DFT results

formula	system	theory	remark	partial charge of the attacked sulfur from Bader analysis [e]	partial charge (Bader) on the leaving S [e]	QTAIM charge of the molecule's Cl atom [e]	Bader charge of the transferred hydrogen [e]
glassy GeS2	reaction S-S + HCl → S-Cl + H-S of one molecule with one S-S bond, at one 2.06 Å bond picked as typical, with the attacked S bonded to 1 S and 1 Ge, and the leaving S to 1 S and 1 Ge at an angle of 94° to the bond, in the product	r²SCAN+rVV10	a learned potential made the glass	-0.10	-0.29	-0.31	0.03